DFT results

| Compound | Space group | Case | Method | Surface energy [J/m2] |
|---|---|---|---|---|
| La2ZnSnO6 | P2_1/c, #14 | (11-3) surface | DFT (r2SCAN) | 1.18 |